DFT results

## Ag1 O4 S1 (P1̄, triclinic)
r²SCAN results
electron mass (at 44° from b): 1.0 m_e
electron mass (at 41° from the normal to the bc plane): 4.3 m_e
electron mass (at 46° from b): 41 m_e